Computed values

Formula; System; Method; Length of the newly formed P-Ga bond in the product [Å]; Length of the newly formed H-N bond in the product [Å]
GaN(10-10) clean surface; "reaction PH3(g) → PH2* + H* (dissociative adsorption; PH2 goes to the Ga atom and H to the N atom) at two bonded surface atoms (bare Ga and bare N), 1.32 nm² surface cell"; r²SCAN+rVV10; 2.32; 1.02